DFT results

Task: estimate the MS0 result for a (010)-oriented surface of PtPd<sub>4</sub>Bi (space group C2/m) (8.5 Å film).
Answer: D(E) averaged from about 0.2 eV below to about 0.2 eV above E<sub>F</sub> 0.995 states/eV per atom

Task: estimate the HSE06 result for Zn<sub>Ga</sub> in La<sub>2</sub>GaN<sub>3</sub> (space group C2/c) (1 in 4) (remark: doubtful: a hybrid seldom loses a moment, so this one has probably kept a false state from its start).
Answer: computed widest DOS gap near the Fermi level E<sub>F</sub> 2.338 eV, computed HOMO-LUMO energy gap ΔE<sub>HL</sub> 0.000 eV, total magnetic moment per cell 0.000 μ_B and largest on-site spin moment 0.000 μ_B

Q: What does BLYP give for Pt substituting for Pd in MgPdNiO4 (space group Imma) (1 in 4) (remark: doubtful: it includes the strain energy of another functional's geometry)?
A: The energy of substitution is -0.41 eV.

Task: estimate the PBEsol+SOC result for neutral v<sub>In</sub> (site 2 of 2) in Sc<sub>3</sub>In<sub>3</sub>Ga<sub>2</sub>N<sub>8</sub> (space group P2/m) (32-atom cell) (remark: doubtful).
Answer: total magnetic moment per cell 0.964 μ_B

Task: estimate the SCAN result for PbSnTeS (space group Pmmm) (remark: doubtful: it includes the strain energy of another functional's geometry).
Answer: mixing enthalpy with respect to P4/mmm PbSnS<sub>2</sub> and P4/mmm PbSnTe<sub>2</sub> 78.50 meV atom⁻¹

Task: estimate the GAM result for Au<sub>6</sub>In<sub>2</sub>Bi<sub>3</sub>Sb (space group Pm).
Answer: computed electronic band gap 0.00 eV

Task: estimate the r2SCAN result for a neutral Sb vacancy in La4SbSe2S (space group Imma) (32-atom cell).
Answer: D(E) averaged from about 0.4 eV below to about 0.4 eV above E<sub>F</sub> 0.559 states/eV per atom

Task: estimate the HSE06 result for V_S⁰ (site 4 of 4) in Ag2SbAlS4 (space group P1) (32-atom supercell, referenced to the pure elements) (remark: doubtful: it includes the strain energy of another functional's geometry).
Answer: defect formation energy 1.24 eV

Q: What does HSE06 give for Rb<sub>2</sub>LiCoCl<sub>6</sub> (space group P-3m1)?
A: The computed widest DOS gap near the Fermi level E<sub>F</sub> is 3.341 eV and the computed HOMO-LUMO energy gap ΔE<sub>HL</sub> is 3.341 eV.

Q: What does PBEsol give for the (11-20) surface of Sc4NiCu2Ga (space group R-3m) (9.1 Å film)?
A: The D(E) averaged from about 0.2 eV below to about 0.2 eV above E<sub>F</sub> is 0.749 states/eV per atom.

Q: What does PBEsol give for a (100)-oriented surface of H<sub>2</sub>V<sub>2</sub>O<sub>5</sub> (space group C2/m) (11.9 Å film)?
A: The γ<sub>surf</sub> is 0.43 J/m2.

Q: What does PBEsol give for CsHBr<sub>2</sub> (space group I4/mcm)?
A: The K<sub>0</sub> is 11 GPa.

Q: What does r2SCAN give for neutral F<sub>i</sub> in NaBaGaF<sub>6</sub> (space group P312) (27-atom cell)?
A: The computed widest DOS gap near the Fermi level E<sub>F</sub> is 5.277 eV and the computed HOMO-LUMO energy gap ΔE<sub>HL</sub> is 1.858 eV.

Task: estimate the LDA result for rock-salt barium oxide (space group Fm-3m).
Answer: computed widest DOS gap near the Fermi level E<sub>F</sub> 1.660 eV and computed HOMO-LUMO energy gap ΔE<sub>HL</sub> 1.660 eV
As measured, it has a band gap of 4.2 eV (single crystal).

Q: What does LDA give for a (110)-oriented surface of Ti<sub>4</sub>InGa (space group C2/m) (11.4 Å film)?
A: The D(E) averaged from about 0.2 eV below to about 0.2 eV above E<sub>F</sub> is 1.195 states/eV per atom.

Q: What does PET-OMat-S (machine-learned potential) give for HfZr3CN3 (space group P4mm)?
A: The K<sub>0</sub> is 234 GPa.

Task: estimate the vdW-DF-cx result for ordered Rb0.5K2.5P (space group #156) (remark: doubtful: the gap is so narrow that the bands may be inverted).
Answer: electron band mass 0.12 m_0

Q: What does rSCAN give for a (001)-oriented surface of CaMgS<sub>2</sub> (space group Cmcm) (16.4 Å film) (remark: doubtful: it includes the strain energy of another functional's geometry)?
A: The γ<sub>surf</sub> is 0.35 J/m2.

Q: What does PBEsol give for a (110) film of TaRh<sub>2</sub>Al (about 10 Å thick)?
A: The a is 4.064 Å, the b-axis lattice constant is 6.902 Å, the nearest-neighbor distance averaged over all atoms is 2.590 Å and the separation of the outermost nuclei along the surface normal is 8.414 Å.

Task: estimate the LDA result for a sheet of Be<sub>2</sub>H<sub>3</sub>BO<sub>5</sub> (space group P1) (1 layer) (remark: doubtful).
Answer: electron affinity χ 1.17 eV

Task: estimate the r2SCAN result for a (110)-oriented surface of Ir<sub>4</sub>Zn<sub>5</sub> (space group I4/mmm) (22.5 Å film).
Answer: D(E) averaged from about 0.2 eV below to about 0.2 eV above E<sub>F</sub> 0.662 states/eV per atom

Task: estimate the HISS result for a (10-11)-oriented surface of potassium trifluorostannate(II) (space group R-3) (5.3 Å film).
Answer: computed electronic band gap 5.29 eV

Q: What does r2SCAN+SOC give for Hg<sub>In</sub> in In<sub>2</sub>Al<sub>3</sub>Sb<sub>5</sub> (space group Cm) (1 in 6) (remark: doubtful: it includes the strain energy of another functional's geometry)?
A: The energy of substitution is 0.85 eV.

Task: estimate the HSE06 result for the (10-10) surface of YAuSi (space group P-62m) (12.0 Å film).
Answer: work function Φ 2.84 eV